Q: What does DFT-HSE06 give for an O vacancy with added F near the interface of Al2SiO5 on GaN(0001) (1.1 Å into the amorphous Al2SiO5 from interface 2, the N face, (000-1), of GaN against Al2SiO5) (remark: one site in one model; a lower structure may be missing; not checked against measurements)?
A: The binding energy (positive if bound) relative to a free F atom (Fermi level at the VBM of GaN) is 3.55 eV and the binding energy (positive if bound) relative to a free F atom (Fermi level at mid-gap of GaN) is 5.15 eV.